CaHfCu4Al2 [P-6m2, hexagonal], neutral calcium-on-hafnium antisite, 32-atom cell, from the pure elements by PET-OMat-S (machine-learned potential) -> E_f 0.90 eV
Cu2SnP2 [P-3m1, trigonal], (11-20) surface, 7.6 Å film by optPBE-vdW (remark: doubtful: it includes the strain energy of another functional's geometry) -> surface energy per unit area 0.71 J m⁻²
Ca3ZnAl3Sn2 [P31m, trigonal], antimony at the tin position, 1 in 12 by DFT (LDA) (remark: doubtful: it includes the strain energy of another functional's geometry) -> substitution energy -0.48 eV
TiV5W6 [Immm, orthorhombic], (001) surface, 6.5 Å film by DFT-PBEsol -> E_vac − EF 4.95 eV
δ-GaSe, nanosheet, 1 layer by PBEsol+D3(BJ) -> formation energy per atom -0.43 eV atom⁻¹
Pd2In3 [P-3m1, trigonal], yttrium at the indium position (11-fold site), 1 in 18 by r2SCAN+SOC -> near-Fermi-level density of states (DOS, window half-width ≈ 0.4 eV) 0.289 states/eV per atom
ScMnGe [P-62m, hexagonal], (10-10) surface, 16.9 Å film by PBEsol+DMFT -> theoretical band-gap energy 0.00 eV
Ti4Mo2Ge5 [C2/c], Pb substituting for Ge (next to 2 Ge, 4 Mo and 5 Ti), 1 in 20 by DFT-PBEsol -> near-Fermi-level density of states (DOS, window half-width ≈ 0.4 eV) 0.633 states/eV per atom
TiS3 [P21/m, monoclinic], tungsten at the titanium position, 1 in 8 by HSE06+D3(BJ) (remark: doubtful) -> theoretical widest DOS gap near the Fermi level EF 0.646 eV; vs measured: undoped TiS3 (P21/m): band gap = 1.3 eV
Ag3HfF7 [Cm], Cl substituting for F (site 2 of 5), 14.3% Cl by DFT (LDA) -> theoretical widest DOS gap near the Fermi level EF 2.082 eV, theoretical HOMO-LUMO energy gap ΔEHL 2.082 eV
At [Cmce, orthorhombic], nanosheet, 1 layer by r2SCAN+D3(BJ) -> theoretical minimum direct band gap 1.023 eV
LiBaAlF6 [P312, trigonal], (11-20) surface, 5.1 Å film by hybrid DFT (HSE06) -> EA 1.34 eV
SrMgGe3 [Cmcm], (001) surface, 6.1 Å film by hybrid DFT (HSE06) (remark: doubtful: it includes the strain energy of another functional's geometry) -> surface energy per unit area 0.66 J m⁻²
CdTe [Pnma, orthorhombic], (001) surface, 15.3 Å film by TPSS -> theoretical band-gap energy 1.33 eV; vs measured: bulk CdTe (phase not stated): band gap = 1.5 eV (bulk crystal)
InGa3As4 [Pm, monoclinic] by r2SCAN0 -> theoretical widest DOS gap near the Fermi level EF 1.638 eV, theoretical HOMO-LUMO energy gap ΔEHL 1.638 eV; vs measured: In0.25Ga0.75As (alloy, F-43m): band gap = 1.18 eV (film, strained on GaAs, optical measurement)
A15 Mo3Ir by r2SCAN+SOC -> near-Fermi-level density of states (DOS, window half-width ≈ 0.4 eV) 1.048 states/eV per atom